With GGA-PBE, we obtain for the (010) surface plane of Cs3OCl (Pnma) (6.7 Å thick) an electron affinity of 1.18 eV.

Calculations on CdZnO2 (Cm) with DFT-LDA (remark: doubtful: it includes the strain energy of another functional's geometry) yield a formation energy of -1.45 eV/atom.